crystal, system, functional, remark, result
Hf-for-Si substitution near the HfO₂/Si(001) interface, "2.7 Å into the Si from interface 2, the lower (001) face of Si against HfO2, at a site bonded to 4 Si, Fermi level at the VBM of Si, against hcp Hf and Si", HSE, one site in one model; includes a wider rearrangement of the stack; its depth differs with its charge; a hybrid's energy for a metal is a doubtful reference; not checked against measurements, formation energy of the defect with charge q = +2 2.33 eV
CH₃CH₂CH on Si/Ti-terminated Ti₅Si₃(0001), -, r²SCAN+rVV10//rev-vdW-DF2, "the same calculation in rev-vdW-DF2 missed its lab check; run without spin, with rev-vdW-DF2's change with spin added; the program warned about an electronic state", "formation energy (reference species: CH₄(g), H₂(g)) 1.11 eV"
near-interfacial arsenic vacancy in the Al₂O₃/In₀.₅Ga₀.₅As(110) system, "5.0 Å into the In0.5Ga0.5As from interface 1, the upper (110) face of In0.5Ga0.5As against Al2O3, at a site bonded to 2 Ga + 2 In, Fermi level at the VBM of In0.5Ga0.5As, against grey As", HISS, one site in one model; not checked against measurements, formation energy of the defect with charge q = 0 3.46 eV
interstitial Cl in amorphous In-Ga-Zn oxide (In:Ga:Zn = 3:1:1), "at a site where it rests at charge -1 as a chloride ion, with Cl bonded to Ga at 2.47 Å, In at 2.68 Å, In at 2.92 Å, Fermi level at the conduction band minimum, against ½Cl2", HSE06 (relaxed in HSE06), a learned potential made the glass; not checked against measurements; one site in one model, formation energy at charge -1 0.11 eV
amorphous indium zinc oxide (1:5 In:Zn) with one O replaced by Cl, "for EF at the conduction band minimum and ½Cl₂ and ½O₂ reservoirs, at the oxygen site formerly bound to indium at 2.04, 2.08 and 2.13 Å", HSE06 (relaxed in HSE06), "a learned potential made the glass; not checked against measurements; one site in one model; the ion has left its site, so it's more like an interstitial near a neutral vacancy", formation energy at charge -1 1.91 eV
Ru(acac)2 adsorbate on the Al/Ru-terminated RuAl(110) slab, acac: acetylacetonate, rev-vdW-DF2, this method missed its lab check, "ΔEf [Ru(s), CH₄(g), H₂O(g), H₂(g) reference] 8.62 eV"
SiBr₂CH₃ on Si-terminated Mo₅Si₃(110), -, optB88-vdW//rev-vdW-DF2, the same calculation in rev-vdW-DF2 missed its lab check, ΔEf [CH₄(g)/SiH₄(g)/HBr(g)/H₂(g) reference] -2.65 eV
CHCHCCCHCHCC_ads on rhodium (100), -, r²SCAN+rVV10//rev-vdW-DF2, the same calculation in rev-vdW-DF2 missed its lab check, "formation energy (reference species: CH₄(g), H₂(g)) 8.35 eV"